Computed values

r2SCAN+rVV10 run on Si0.5Ge0.5(100)-(2×1), with one Cl on each dimer atom, etch step H(g) → H (on the site's neighbour Si), with the surface's Si-Si parted (the first reaction of H• near the Ge-Si back bond of (*Ge)(*Si)(*SiCl)GeCl), near the site: one Si that starts bonded to Si at 2.35, Si at 2.37, Si at 2.38 and Ge at 2.41 Å, 1.22 nm² cell (remark: its k-points omit Γ, so the gap may be too wide; one random arrangement of the alloy; the saddle may be that of another motion) finished: calculated band gap of the thin slab at the transition state, including surface states = 1.48 eV
HSE06-D3(BJ)//r2SCAN+rVV10 run on hydroxylated α-cristobalite SiO2(101) (single silanols, 4.9 OH/nm²), reaction O-H* + Al(OiPr)3 → O-Al(OiPr)2* + iPrOH (first ligand exchange), calculated in a cell of 1.63 square nanometers finished: calculated electronic gap of the thin slab model with its surface states prior to the reaction step = 7.75 eV, slab HOMO energy vs. vacuum before reaction = -9.19 eV, slab ε_LUMO referenced to the vacuum level (before reaction) = -1.44 eV, calculated thin-slab band gap including surface states at the transition state = 6.24 eV, calculated E_LUMO − E_HOMO of the thin slab after the step (surface states counted, any volatile product removed) = 6.37 eV, highest occupied level of the slab relative to the vacuum level after the reaction and removal of any gaseous product = -7.49 eV
HSE06-D3(BJ)//r2SCAN+rVV10 run on (0001) face of beta-Si3N4 bearing 6.0 fluorine atoms and 6.0 NH groups per square nanometer, etch step H(g) → H (on the site's own Si), with the surface's N-Si parted (the first reaction of H• near the Si-N back bond (to *NH) of (*N)2(*NH)SiF), computational cell spanning 1.50 nm² in the surface plane (remark: one edge is a state of the slab's back) finished: calculated thin-slab bandgap (before the etch step, surface states included) = 5.01 eV, slab HOMO energy vs. vacuum before the reaction step = -6.91 eV, position of the slab's lowest empty level prior to reaction, with the vacuum level set to zero = -1.90 eV, calculated electronic band gap of the product-adsorbed thin slab, with surface states included = 1.91 eV
HSE06-D3(BJ)//r2SCAN+rVV10 run on (100) silicon with a 2×1 dimer reconstruction and every dimer atom singly H-terminated, etch step (*Si)2(*SiH)Si• + ClF3(g) → (*Si)2(*SiH)SiF + ClF2(g) (the dangling bond taking F from ClF3), computational cell spanning 1.18 nm² in the surface plane (remark: its k-points omit Γ, so the gap may be too wide) finished: calculated thin-slab bandgap (before the etch step, surface states included) = 1.48 eV, slab HOMO energy vs. vacuum before the reaction step = -5.30 eV, position of the slab's lowest empty level prior to reaction, with the vacuum level set to zero = -3.83 eV